{"formula": "Ac2CoSnO6", "sg": "#12", "case": "neutral Co_Ac defect, 30-atom simulation cell, with respect to the elemental phases", "xc": "SOGGA", "remark": "not the ground state; doubtful: it includes the strain energy of another functional's geometry", "ΔEf [eV]": 7.77}
{"formula": "ordered In0.6Ga0.4P0.2As0.8", "sg": "#8", "case": "neutral Ga_As defect (site 4 of 4), 30-atom simulation cell, with respect to the elemental phases", "xc": "PET-OMat-S (machine-learned potential)", "ΔEf [eV]": 1.72}
{"formula": "La2YIn3Te6", "sg": "C2/m", "case": "neutral Te interstitial, 36-atom cell, from the pure elements", "xc": "GGA-PBEsol", "ΔEf [eV]": 1.07}
{"formula": "Y2CrPt3Si4", "sg": "P-4m2", "case": "neutral Pt-on-Si antisite (site 1 of 3), 30-atom cell, from the pure elements", "xc": "MS-B86bl", "remark": "doubtful: it includes the strain energy of another functional's geometry", "ΔEf [eV]": 0.92}